Computed values

Ba2SrAu in P4/mmm
functional: PET-MAD-S 1.6 (machine-learned potential)
G_VRH: 10.21 GPa
Hill Young's modulus E_H: 25.63 GPa
C11: 40.21 GPa
C12: 3.54 GPa
C13: 10.03 GPa
C33: 29.42 GPa

Ti6Al2O in Fm-3m
functional: HSE06
G_VRH: 75.16 GPa
Hill Young's modulus E_H: 192.8 GPa
C11: 199.0 GPa
C12: 122.0 GPa
C44: 117.4 GPa
VRH Poisson's ratio: 0.282

Ag2Sb in C2/c
functional: SevenNet-l3i5 (machine-learned potential)
remark: doubtful: it relaxed to a cell whose proportions differ from the given one's by over 8%
G_VRH: 5.93 GPa
Hill Young's modulus E_H: 17.30 GPa
VRH Poisson's ratio: 0.458
longitudinal sound speed in the polycrystalline material: 2.942 km s⁻¹
shear sound speed (polycrystalline): 0.819 km s⁻¹
Debye temperature from elastic wave velocities: 100.6 K

Ga8N5P3 in P3m1
functional: PBEsol
G_VRH: 69.08 GPa
Hill Young's modulus E_H: 175.1 GPa
C11: 215.7 GPa
C12: 75.10 GPa
C13: 71.04 GPa
C33: 267.8 GPa

Sr6N2BiSb in Fm-3m
functional: LDA
G_VRH: 43.54 GPa
Hill Young's modulus E_H: 103.0 GPa
maximum zone-centre vibrational frequency of the computational cell: 401.3 cm⁻¹
VRH Poisson's ratio: 0.183
longitudinal sound speed in the polycrystalline material: 4.486 km s⁻¹
shear sound speed (polycrystalline): 2.795 km s⁻¹

CoGa2Se4 in I-42m
functional: r2SCAN
G_VRH: 27.10 GPa
Hill Young's modulus E_H: 67.84 GPa
maximum zone-centre vibrational frequency of the computational cell: 288.5 cm⁻¹
largest local spin magnetic moment μ_spin: 2.385 μ_B
VRH Poisson's ratio: 0.252
longitudinal sound speed in the polycrystalline material: 3.990 km s⁻¹

PdS in P42/mmc
functional: r2SCAN
G_VRH: 21.57 GPa
Hill Young's modulus E_H: 60.78 GPa
C11: 159.3 GPa
C12: 47.73 GPa
C13: 102.3 GPa
C33: 246.4 GPa

MgPtPdSi in Pmmm
functional: MACE-MPA-0 (machine-learned potential)
G_VRH: 47.10 GPa
Hill Young's modulus E_H: 127.7 GPa
VRH Poisson's ratio: 0.356
longitudinal sound speed in the polycrystalline material: 4.573 km s⁻¹
shear sound speed (polycrystalline): 2.163 km s⁻¹
Debye temperature from elastic wave velocities: 296.5 K

ordered AlP0.5As0.5 in I-42d
functional: PET-OMat-S+D3(BJ) (machine-learned potential)
G_VRH: 42.89 GPa
Hill Young's modulus E_H: 109.4 GPa
C11: 119.0 GPa
C12: 61.66 GPa
C13: 62.23 GPa
C33: 119.1 GPa

Ca2PdAl3 in R-3m
functional: MACE-MPA-0 (machine-learned potential)
G_VRH: 40.43 GPa
Hill Young's modulus E_H: 100.7 GPa
C11: 120.7 GPa
C12: 40.40 GPa
C13: 37.84 GPa
C33: 119.6 GPa

LaAgF4 in P4/mmm
functional: PET-MAD-S 1.6 (machine-learned potential)
G_VRH: 24.15 GPa
Hill Young's modulus E_H: 65.15 GPa
C11: 137.3 GPa
C12: 57.38 GPa
C13: 45.71 GPa
C33: 90.92 GPa

BaAsO3 in Fm-3m
functional: MACE-MPA-0 (machine-learned potential)
G_VRH: 63.07 GPa
Hill Young's modulus E_H: 164.8 GPa
VRH Poisson's ratio: 0.306
longitudinal sound speed in the polycrystalline material: 5.990 km s⁻¹
shear sound speed (polycrystalline): 3.166 km s⁻¹
Debye temperature from elastic wave velocities: 440.0 K